Relaxed structures from a DFT study of the step WCl5 → WCl4* + Cl* on bare Ir(111)

They can include metastable forms, forms that only their symmetry keeps from distorting, and reference structures, such as a clean host or a free molecule. Many lattices were held, and may come from another functional. Learned potentials proposed many of the starting structures, and made any amorphous part.

A slab (5 Cl, 64 Ir and 1 W atoms, net moment 0.7 μB), relaxed in r2SCAN+rVV10 with the first 32 atoms held:
70
Lattice="10.8437 0 0 -5.4218 9.3909 0 0 0 20" pbc="T T F"
Ir 0 1.565 4.75
Ir 2.711 1.565 4.75
Ir 5.422 1.565 4.75
Ir 8.133 1.565 4.75
Ir -1.355 3.913 4.75
Ir 1.355 3.913 4.75
Ir 4.066 3.913 4.75
Ir 6.777 3.913 4.75
Ir -2.711 6.261 4.75
Ir 0 6.261 4.75
Ir 2.711 6.261 4.75
Ir 5.422 6.261 4.75
Ir -4.066 8.608 4.75
Ir -1.355 8.608 4.75
Ir 1.355 8.608 4.75
Ir 4.066 8.608 4.75
Ir 1.355 0.783 6.963
Ir 4.066 0.783 6.963
Ir 6.777 0.783 6.963
Ir 9.488 0.783 6.963
Ir 0 3.13 6.963
Ir 2.711 3.13 6.963
Ir 5.422 3.13 6.963
Ir 8.133 3.13 6.963
Ir -1.356 5.478 6.963
Ir 1.355 5.478 6.963
Ir 4.066 5.478 6.963
Ir 6.777 5.478 6.963
Ir -2.711 7.826 6.963
Ir 0 7.826 6.963
Ir 2.711 7.826 6.963
Ir 5.422 7.826 6.963
Ir 0.009 0.002 9.144
Ir 2.716 0.004 9.143
Ir 6.779 2.349 9.142
Ir 1.366 2.356 9.147
Ir -2.699 4.69 9.148
Ir 4.074 7.036 9.145
Ir 0.005 9.387 9.143
Ir 2.715 9.386 9.135
Ir -1.324 2.335 9.172
Ir 4.051 2.349 9.193
Ir 0.016 4.701 9.165
Ir 2.716 4.701 9.198
Ir 5.405 4.687 9.172
Ir -1.332 7.031 9.17
Ir 1.368 7.026 9.2
Ir -4.06 7.06 9.165
Ir 2.735 1.554 11.334
Ir 5.45 1.556 11.328
Ir 8.123 1.57 11.334
Ir -1.389 3.905 11.325
Ir 6.791 3.912 11.33
Ir -2.729 6.248 11.327
Ir 5.448 6.265 11.314
Ir -1.328 8.613 11.323
Ir 4.047 8.624 11.306
Ir 1.356 8.656 11.325
Ir -0.042 1.586 11.357
Ir 1.318 3.89 11.447
Ir 4.119 3.901 11.448
Ir -0.038 6.289 11.423
Ir -4.063 8.559 11.358
Ir 2.73 6.325 11.464
Cl 1.364 0.683 13.263
W 1.863 4.751 13.566
Cl 3.995 3.697 13.889
Cl -0.101 6.119 13.874
Cl 3.08 6.791 13.86
Cl 1.045 3.454 15.259

A slab (5 Cl, 64 Ir and 1 W atoms, net moment 0.7 μB), relaxed in rev-vdW-DF2 with the first 32 atoms held:
70
Lattice="10.8437 0 0 -5.4218 9.3909 0 0 0 20" pbc="T T F"
Ir 0 1.565 4.75
Ir 2.711 1.565 4.75
Ir 5.422 1.565 4.75
Ir 8.133 1.565 4.75
Ir -1.355 3.913 4.75
Ir 1.355 3.913 4.75
Ir 4.066 3.913 4.75
Ir 6.777 3.913 4.75
Ir -2.711 6.261 4.75
Ir 0 6.261 4.75
Ir 2.711 6.261 4.75
Ir 5.422 6.261 4.75
Ir -4.066 8.608 4.75
Ir -1.355 8.608 4.75
Ir 1.355 8.608 4.75
Ir 4.066 8.608 4.75
Ir 1.355 0.783 6.963
Ir 4.066 0.783 6.963
Ir 6.777 0.783 6.963
Ir 9.488 0.783 6.963
Ir 0 3.13 6.963
Ir 2.711 3.13 6.963
Ir 5.422 3.13 6.963
Ir 8.133 3.13 6.963
Ir -1.356 5.478 6.963
Ir 1.355 5.478 6.963
Ir 4.066 5.478 6.963
Ir 6.777 5.478 6.963
Ir -2.711 7.826 6.963
Ir 0 7.826 6.963
Ir 2.711 7.826 6.963
Ir 5.422 7.826 6.963
Ir 0.009 0.002 9.161
Ir 2.715 0.002 9.159
Ir -1.328 2.336 9.187
Ir 4.052 2.349 9.207
Ir 6.779 2.35 9.157
Ir 1.364 2.357 9.164
Ir -2.701 4.691 9.163
Ir 0.016 4.7 9.178
Ir 2.718 4.699 9.212
Ir 5.407 4.687 9.188
Ir -1.331 7.03 9.186
Ir 1.374 7.027 9.211
Ir 4.076 7.036 9.158
Ir -4.058 7.059 9.179
Ir 0.003 9.389 9.158
Ir 2.714 9.388 9.15
Ir 5.448 6.265 11.344
Ir 4.044 8.623 11.333
Ir -0.043 1.586 11.385
Ir 2.737 1.552 11.357
Ir 5.449 1.559 11.357
Ir 8.123 1.57 11.365
Ir -1.383 3.906 11.355
Ir 6.789 3.911 11.36
Ir -2.727 6.248 11.358
Ir -0.037 6.286 11.431
Ir -4.065 8.558 11.382
Ir -1.332 8.612 11.353
Ir 1.357 8.651 11.354
Ir 1.319 3.887 11.478
Ir 4.114 3.91 11.523
Ir 2.719 6.325 11.495
Cl 1.342 0.67 13.311
W 2.066 4.71 13.563
Cl 0.101 6.136 13.872
Cl 3.295 6.736 13.933
Cl 4.11 3.572 13.969
Cl 1.113 3.467 15.242

A slab (5 Cl, 64 Ir and 1 W atoms, net moment 0.7 μB), relaxed in PBEsol with the first 32 atoms held:
70
Lattice="10.8437 0 0 -5.4218 9.3909 0 0 0 20" pbc="T T F"
Ir 0 1.565 4.75
Ir 2.711 1.565 4.75
Ir 5.422 1.565 4.75
Ir 8.133 1.565 4.75
Ir -1.355 3.913 4.75
Ir 1.355 3.913 4.75
Ir 4.066 3.913 4.75
Ir 6.777 3.913 4.75
Ir -2.711 6.261 4.75
Ir 0 6.261 4.75
Ir 2.711 6.261 4.75
Ir 5.422 6.261 4.75
Ir -4.066 8.608 4.75
Ir -1.355 8.608 4.75
Ir 1.355 8.608 4.75
Ir 4.066 8.608 4.75
Ir 1.355 0.783 6.963
Ir 4.066 0.783 6.963
Ir 6.777 0.783 6.963
Ir 9.488 0.783 6.963
Ir 0 3.13 6.963
Ir 2.711 3.13 6.963
Ir 5.422 3.13 6.963
Ir 8.133 3.13 6.963
Ir -1.356 5.478 6.963
Ir 1.355 5.478 6.963
Ir 4.066 5.478 6.963
Ir 6.777 5.478 6.963
Ir -2.711 7.826 6.963
Ir 0 7.826 6.963
Ir 2.711 7.826 6.963
Ir 5.422 7.826 6.963
Ir 0.009 0.002 9.133
Ir 2.715 0.003 9.133
Ir 6.779 2.35 9.129
Ir 1.365 2.354 9.135
Ir -2.702 4.691 9.134
Ir 0.015 4.702 9.148
Ir 4.076 7.035 9.134
Ir -4.058 7.059 9.148
Ir 0.003 9.389 9.13
Ir 2.714 9.387 9.123
Ir -1.327 2.336 9.156
Ir 4.051 2.35 9.178
Ir 2.718 4.698 9.18
Ir 5.404 4.686 9.16
Ir -1.328 7.029 9.158
Ir 1.374 7.026 9.184
Ir 2.74 1.546 11.311
Ir -0.044 1.586 11.334
Ir 5.453 1.558 11.302
Ir 8.124 1.571 11.307
Ir -1.385 3.904 11.299
Ir 6.793 3.91 11.304
Ir -2.725 6.247 11.303
Ir 5.457 6.265 11.291
Ir -4.062 8.555 11.331
Ir -1.327 8.609 11.3
Ir 4.045 8.627 11.282
Ir 1.357 8.655 11.3
Ir 1.314 3.885 11.406
Ir -0.037 6.283 11.383
Ir 2.723 6.332 11.438
Ir 4.12 3.906 11.468
Cl 1.347 0.703 13.192
W 2.09 4.693 13.475
Cl 0.132 6.094 13.782
Cl 3.288 6.724 13.794
Cl 4.131 3.586 13.866
Cl 1.193 3.494 15.198
